PdPtGe [I-4m2] was studied in BLYP, where its D(E) averaged from about 0.4 eV below to about 0.4 eV above E_F equals 0.319 states/eV per atom.
Fe substituting for Co in Sc2Ru3Co [R-3m] (1 in 4) was studied in PET-OMat-S (machine-learned potential), where its substitutional energy equals 0.1 eV.
Within r2SCAN+rVV10, a 2D sheet of Ge2ZrF8 [C2/m] (3 ML) is found to have a VBM depth below vacuum of 7.3 eV.
Within PET-MAD-S 1.6+D3(BJ) (machine-learned potential), Po3Bi2 [R-3m] (remark: without LO-TO splitting) is found to have a highest optical phonon frequency at Γ of 110 cm-1.
Within DFT (r2SCAN), MnCuIn2 [P4/mmm] is found to have a volume per atom of 18 A^3/atom.
IrNiSe4 [C2/m] was studied in HSE06+D3(BJ), where its calculated energy gap equals 0.0 eV.
Within DFT (r2SCAN), Pt8AgPd3Ge4 [Cm] is found to have an E_f of -0.3 eV/atom.
Within DFT (r2SCAN), the (001) surface of Ti3VC3 [Cmcm] (6.5 Å film) is found to have a calculated energy gap of 0.0 eV.
Cu2Ag2Al3 [P1] was studied in SOGGA, where its D(E) averaged from about 0.4 eV below to about 0.4 eV above E_F equals 0.285 states/eV per atom and its alloy formation enthalpy from the R3 parent compounds Ag4Al3 and Cu4Al3 equals 25.12 meV/atom.
Ca6Sn2O [P-3m1] was studied in OFR2 (remark: doubtful: it includes the strain energy of another functional's geometry), where its E_f equals -1.1 eV/atom.
A neutral Ru vacancy (site 2 of 2) in Ru2CoNiAl4 [P4/mmm] (32-atom cell) was studied in DFT (PBEsol) (remark: doubtful: the average over energy may be far from the value at the Fermi level itself, and can even change the other way), where its D(E) averaged from about 0.4 eV below to about 0.4 eV above E_F equals 0.339 states/eV per atom.
Sc2BiSe [C2/m] was studied in DFT (PBEsol), where its Debye temperature Θ_D from the average sound velocity equals 292.4 K.
Within TM, SnGeO4 [I4_1md] (remark: doubtful: it includes the strain energy of another functional's geometry) is found to have an E_f of -1.8 eV/atom.
A (010)-oriented film of CaMgO2 (thickness ~9 Å, Cd replacing the outermost Mg atoms) was studied in HSEsol, where its EA equals 1.4 eV.
Cr substituting for V (next to 3 S and 3 Se) in V2Pt2S3Se5 [P1] (1 in 4) was studied in hybrid DFT (HSE06) (remark: doubtful: it includes the strain energy of another functional's geometry), where its substitutional energy equals 1.1 eV.
A neutral Ni-on-Cu antisite in Ni4CuAl3 [P4/mmm] (supercell of 32 atoms) was studied in DFT (PBEsol), where its D(E) averaged from about 0.4 eV below to about 0.4 eV above E_F equals 0.562 states/eV per atom.
The (001) facet of Y6NiBr10 [P-1] (t_film = 8.3 Å) was studied in hybrid DFT (HSE06), where its surface formation energy equals 0.1 J/m^2.
Within DFT (r2SCAN), the (100) facet of MgAg2GeS4 [I-4] (t_film = 11.3 Å) is found to have a surface formation energy of 0.6 J/m^2.
Within rVV10, Bi replacing Pb (site 2 of 2) in PbO [P6_3mc] (1/16 substitution) is found to have a substitutional energy of 0.9 eV.
C replacing B in BaSrPt8B2 [P6/mmm] (1/6 substitution) was studied in DFT (r2SCAN), where its D(E) averaged from about 0.4 eV below to about 0.4 eV above E_F equals 0.456 states/eV per atom.
Within r2SCAN+SOC, the (110) facet of MgZr2Pt [P4mm] (t_film = 11.7 Å) is found to have a work function Φ of 3.9 eV.
Co replacing Ti in TiS3 [P2_1/m] (1/8 substitution) was studied in PBEsol+SOC (remark: doubtful: the moment doesn't fit the electron count, so bands are partly filled on this k-mesh), where its net spin magnetic moment per cell equals 0.764 μB, its largest atomic spin magnetic moment equals 0.357 μB and its largest orbital moment magnitude on any atom equals 0.019 μB.
Within DFT (PBEsol), Ni6Cu5Al [Immm] (remark: without LO-TO splitting) is found to have a highest optical phonon frequency at Γ of 337 cm-1.
A neutral Rh vacancy in BaCaRh2Ge2 [P4mm] (supercell of 24 atoms) was studied in DFT-LDA, where its D(E) averaged from about 0.4 eV below to about 0.4 eV above E_F equals 0.615 states/eV per atom.